Simulation summary

DFT (PBEsol) gives Pb8S3SeTe4 (R-3m) an E_form of -0.45 eV atom⁻¹. DFT (PBEsol) predicts that Cs2MgH4 (#139) (-1.2% biaxial strain in the (100) plane) (remark: without LO-TO splitting) has a highest optical phonon frequency at Γ of 1052 cm⁻¹. r2SCAN meta-GGA predicts that Cd2AgInS4 (Cm) (remark: without LO-TO splitting) has a highest optical phonon frequency at Γ of 324 cm⁻¹. r2SCAN meta-GGA gives CsIn3Br4 (Cmmm) (on the lattice of TlIn3Br4) (remark: without LO-TO splitting) a highest optical phonon frequency at Γ of 109 cm⁻¹.